r2SCAN meta-GGA gives a substitutional F impurity at the H site in NiLiH3 [Pm-3m, no. 221] (on 1 of 24 sublattice sites) an energy of substitution of -2.50 eV. DFT (PBEsol) gives neutral Ni on the Pd site in Ni4PdMn [F-43m, no. 216] (24-atom simulation cell, with respect to the elemental phases) a ΔE_f of 0.65 eV. r2SCAN+rVV10 gives a substitutional Ge impurity at the Al site (site 3 of 4) in Al2PAs [R3, no. 146] (on 1 of 16 sublattice sites) an energy of substitution of 1.53 eV. r2SCAN+SOC predicts that HfTi4NbN6 [P4mm] has a DOS within ~0.4 eV of E_F of 0.402 states/eV per atom.